[PBEsol+D3(BJ)] Ga2TeS (P3m1), P3m1 order with 17% unlike pairs (remark: doubtful: it includes the strain energy of another functional's geometry): E_f = -0.43 eV/atom